Computed values

## La4CoSn (C2/m)
DFT (r2SCAN) results
resistivity–mean free path product along the worst axis: 53.4 ×10⁻¹⁶ Ω m²
spin polarization P of the electric current: -15 %

## PbAgSm (P6₃mc)
DFT (r2SCAN) results
ħω_p (intraband, unscreened): 1.72 eV
smallest eigenvalue of the unscreened plasma frequency tensor: 1.22 eV
solar absorptance at zero transmittance: 48 %
daylight transmission at 10 nm thickness: 20 %
mean imaginary part of the interband dielectric function from 800 to 2500 nm: 17

## Ba2Pt12Ga7 (P-6)
DFT (r2SCAN) results
gallium 4p occupation number per atom: 2.2
occupied Ga 4p band center relative to the Fermi level: -4.10 eV

## PtCoP (F4̄3m)
DFT (r2SCAN) results
N(EF) including spin-orbit coupling: 0.34 per eV per atom
cohesive energy with SOC: 4.78 eV/atom